{"formula": "native-oxide model for ruthenium consisting of a disordered RuO2 layer on Ru(0001) with 3.8 OH per square nanometre", "case": "reaction C4H9S* → C4H9* + S* at a full inhibitor layer of butanethiol (bound by BuSH + OH* → C4H9S* + H2O; 3.8 per nm²), lateral cell area: 1.57 nm²", "xc": "transition-state theory on optB88-vdW//r2SCAN+rVV10", "remark": "r2SCAN+rVV10 missed its lab check on layers' densities and losses; its electronic state is in doubt; one patch of a glass that a learned potential made; with estimated vibrations", "base-10 logarithm of the forward rate constant in s⁻¹ at 250 °C": 1.0}